AgP3Sn2 [Cc, No. 9]
functional: PET-OMat-S (machine-learned potential)
remark: without LO-TO splitting
highest-frequency Γ mode without LO–TO splitting: 325 1/cm

ordered Mg0.2Hg0.8Se [I-4m2, No. 119]
functional: r2SCAN
remark: without LO-TO splitting
highest-frequency Γ mode without LO–TO splitting: 285 1/cm

PdSeTe [P2_1/c, No. 14]
functional: rVV10
remark: without LO-TO splitting
highest-frequency Γ mode without LO–TO splitting: 186 1/cm

CuAl2-type BFe2, 8 GPa
functional: PBEsol
remark: without LO-TO splitting
highest-frequency Γ mode without LO–TO splitting: 611 1/cm